First-principles data

LiI in Fm-3m / RPBE / highest phonon frequency as q → 0 including the nonanalytic term: 256 1/cm / LO phonon frequency at Γ: 256 1/cm
FeCo2Ge2 in Pmma / r2SCAN + SOC / MAE/V: 0.40 MJ/m³ / E_MAE: 0.078 meV per magnetic atom / μ₀H_a: 1.5 T / magnetic hardness parameter √(K/(μ₀M_s²)): 1.04 / BH_max limit: 92 kJ/m³
SrAu4ZnIn in I-4m2, No. 119, 197Au Mössbauer effect / r2SCAN / ΔEQ(Au): 1.27 mm/s / zz component of the Au electric-field-gradient tensor in its principal axis system: 12.0 ×10²¹ V/m² / EFG asymmetry parameter η at the Au site: 0.07
V2GeN in R-3m / r2SCAN + SOC / MAE/V: -0.089 MJ/m³ / E_MAE: -0.013 meV per magnetic atom
SrPdPtIn2 in P4/nmm, No. 129 / r2SCAN / zz component of the Pt electric-field-gradient tensor in its principal axis system: -4.20 ×10²¹ V/m² / EFG asymmetry parameter η at the Pt site: 0.00
CuAuGa2Te4 in I-4, No. 82 / r2SCAN+rVV10 / zz component of the Au electric-field-gradient tensor in its principal axis system: 0.78 ×10²¹ V/m² / EFG asymmetry parameter η at the Au site: 0.00
Ca2Mg6In3 in P-62m, No. 189 / r2SCAN / interstitial electron count per f.u.: 0.55
Al2O3 (11−20) (corundum structure) covered by Sb (0001) / r2SCAN+rVV10 (remark: this method failed a lab check: a work of adhesion's change between two substrates) / Young–Dupré contact angle: 93 °
NiAuF in Pmn21 / r2SCAN / Au NQCC (absolute value): 311 MHz / highest nuclear quadrupole resonance frequency of gold: 157 MHz
Sr6RhIr in Amm2, No. 38, 193Ir Mössbauer effect / r2SCAN+rVV10 / ΔEQ(Ir): -0.82 mm/s / zz component of the Ir electric-field-gradient tensor in its principal axis system: -5.11 ×10²¹ V/m² / EFG asymmetry parameter η at the Ir site: 0.48
Nb2CoPt9 in P4/mmm / r2SCAN + SOC / orbital moment μL of Nb for spins parallel to the a axis: 0.002 μ_B / m_orb(Nb) for M ∥ b: -0.001 μ_B
LuOsB2 in Pnma, No. 62 / r2SCAN / zz component of the Os electric-field-gradient tensor in its principal axis system: 16.9 ×10²¹ V/m² / EFG asymmetry parameter η at the Os site: 0.68
Ag4HgGe2S7 in Cc, No. 9, hole-type charge carriers / r2SCAN + SOC (remark: The undoped crystal's own electrons and holes change the coefficient by 10 μV/K or more up to 10¹⁹ per cm³ at 900 K, and the second set's often at heavier doping and lower temperature too. Those values hang on the gap, and on giving electrons and holes the same relaxation time. r2SCAN usually makes a gap too narrow. HSE06 gives these bands a gap of 1.62 eV) / Seebeck coefficient at 300 K and a carrier concentration of 1e+21 cm⁻³: 40 μV/K
Bi2Ge2S5 in P-3m1, No. 164, mobile electrons / HSE06 + SOC / Seebeck coefficient at 900 K and a carrier concentration of 1e+18 cm⁻³: -39 μV/K
bilayer with SnS2 on top of BiOI / r2SCAN+rVV10 with HSE06 band edges / CBM of SnS2 relative to BiOI: -0.066 eV
BaFeAsF in P4/nmm, No. 129 / r2SCAN shifted to the HSE06 gap / real part of the refractive index at 589 nm with the electric field perpendicular to c: 3.53 / refractive index at 589 nm for light polarized along c: 2.63